Calculated properties

formula; space group; case; method; result
In2AlN3; P3m1, No. 156; biaxial ε_∥ = +2%, (0001) plane; DFT (PBE); mean electron effective mass 0.07 m_e
Zn3S2Te; P3m1, No. 156; -; DFT (r2SCAN); elastic Debye temperature 299.7 K